First-principles data

At the HISS level, the (100) surface of LaPdAgSn2 (P4/nmm) (9.1 Å film) (remark: doubtful: it includes the strain energy of another functional's geometry) shows an E_surf of 1.09 J/m^2.
According to HSE06, a hexagonal Hf3Ir3GaGe2(10-10) slab (P-62m, #189) (film thickness 5.6 Å) has a vacuum work function of 4.18 eV.
According to rMS-RPBEl, monoclinic Co2Pt2Ni5 (C2/m, #12) (remark: doubtful: it includes the strain energy of another functional's geometry) has a ΔHf of -0.08 eV/atom.
At the r2SCAN level, monoclinic Sr2Ru3O8 (C2/m, #12) shows a cell volume per atom of 13.8 Å^3/atom.